DFT-LDA predicts that tetragonal GeSi₇ in I4̄2m (biaxially strained by +2% in the (001) plane) has an E_strain of 8.107 meV per atom and an average in-plane stress (σ_xx + σ_yy)/2 (tensile > 0) of 3.177 GPa.
SOGGA predicts that rhombohedral MgHg₃SeTe₃ in R3m ((0001) biaxial strain, ε_∥ = +1.6%, ε_⊥ = 0) has an E_strain of 4.921 meV per atom and an average in-plane stress (σ_xx + σ_yy)/2 (tensile > 0) of 1.479 GPa.
r2SCAN meta-GGA predicts that tetragonal AgIn₃Sb₂Te₂ in P4̄m2 (biaxially strained by +1% in the (001) plane) has an E_strain of 1.100 meV per atom and an average in-plane stress (σ_xx + σ_yy)/2 (tensile > 0) of 0.495 GPa.
DFT (PBEsol) gives rhombohedral Ge₃Si₂ in R3̄m ((0001) biaxial strain, ε_∥ = +4.5%, ε_⊥ = 0) an E_strain of 48.84 meV per atom and an average in-plane stress (σ_xx + σ_yy)/2 (tensile > 0) of 7.192 GPa.
r2SCAN meta-GGA gives monoclinic CsKAg₂ZrS₄ in P2 (biaxially strained by -1.2% in the (010) plane) an E_strain of 1.435 meV per atom and an average in-plane stress (σ_xx + σ_yy)/2 (tensile > 0) of -0.695 GPa.
AM05 gives chalcopyrite silver indium selenide (biaxially strained by +1.5% in the (110) plane) an E_strain of 2.900 meV per atom and an average in-plane stress (σ_xx + σ_yy)/2 (tensile > 0) of 1.143 GPa.
TM gives tetragonal LiLa₂AuO₂Se₂ in P4̄m2 (biaxially strained by +1.6% in the (001) plane) an E_strain of 3.620 meV per atom and an average in-plane stress (σ_xx + σ_yy)/2 (tensile > 0) of 1.976 GPa.
vdW-DF3-opt2 gives monoclinic Ca₆S₅Se in C2/m (-1% [100] uniaxial strain) an E_strain of 0.674 meV per atom and a uniaxial stress (+ tensile, − compressive) of -0.922 GPa.